hybrid DFT (HSE06) gives substitutional Sr on the Al site in w-AlN (charge 0, spin 1/2, about Cs symmetry, nucleus: N with 3 Al at 1.90 to 1.93 Å and 1 Sr at 2.28 Å, with the most spin) a ¹⁴N principal hyperfine coupling constant (smallest in magnitude) of -10.8 MHz, a ¹⁴N A-tensor eigenvalue of intermediate magnitude of -10.9 MHz, a largest-magnitude principal component of the nitrogen-14 hyperfine interaction of 97.8 MHz and a core polarisation term of the ¹⁴N isotropic HFCC of -36.2 MHz.

hybrid DFT (HSE06) gives substitutional Be on the Ga site next to substitutional In on the Ga site in hexagonal GaN (charge 0, spin 1/2, about C1 symmetry, nucleus: N with 4 Ga at 1.95 Å, 2.99 Å from the atom with the most spin) a ¹⁴N principal hyperfine coupling constant (smallest in magnitude) of 1.72 MHz, a ¹⁴N A-tensor eigenvalue of intermediate magnitude of 1.76 MHz, a largest-magnitude principal component of the nitrogen-14 hyperfine interaction of 9.41 MHz and a core polarisation term of the ¹⁴N isotropic HFCC of -2.46 MHz.

hybrid DFT (HSE06) predicts that substitutional C on the B site next to a missing B atom in zinc blende BN (charge -1, spin 1/2, about Cs symmetry, nucleus: N with 3 B at 1.51 to 1.52 Å, with the most spin) has a ¹⁴N principal hyperfine coupling constant (smallest in magnitude) of 19.9 MHz, a ¹⁴N A-tensor eigenvalue of intermediate magnitude of 20.0 MHz, a largest-magnitude principal component of the nitrogen-14 hyperfine interaction of 126 MHz and a core polarisation term of the ¹⁴N isotropic HFCC of -34.9 MHz.